| compound | space group | case | method | remark | E_f [eV] |
|---|---|---|---|---|---|
| Ta₄NbWP₆ | #44 | neutral vacancy on the P sublattice (next to 1 Nb and 5 Ta), 36-atom cell, from the pure elements | PBEsol | - | 4.6 |
| CsCu₃S₂ | #164 | neutral Cu on the S site, 36-atom cell, from the pure elements | r²SCAN+rVV10 | - | 5.0 |
| Ga₆Al₂N₃As₅ | #1 | neutral As self-interstitial, 32-atom cell, from the pure elements | LDA | doubtful: it includes the strain energy of another functional's geometry | 2.2 |
| MgAg2TiSe4 | I-4 | neutral Ag-on-Ti antisite, 32-atom cell, from the pure elements | LDA | doubtful: it includes the strain energy of another functional's geometry | 4.2 |
| TiIrGe | #190 | neutral Ge on the Ir site (10-fold site), 36-atom cell, from the pure elements | optB86b-vdW | doubtful: it includes the strain energy of another functional's geometry | 1.8 |
| ZrNi₄Cu | #216 | neutral vacancy on the Ni sublattice, 24-atom cell, from the pure elements | LDA | doubtful: it includes the strain energy of another functional's geometry | 2.1 |
| In₆AsSb₅ | #99 | neutral vacancy on the Sb sublattice (site 1 of 5), 24-atom cell, from the pure elements | PBEsol | - | 0.7 |
| In3Ga2Te5 | C2/m | neutral Te-on-Ga antisite, 30-atom cell, from the pure elements | LDA | doubtful: it includes the strain energy of another functional's geometry | 0.6 |